DFT (PBEsol) predicts that Ba₂Cu₂Cd₂S₅ in C2/m (+2% uniaxial strain along [001]) has a V/N of 22.4 A^3/atom.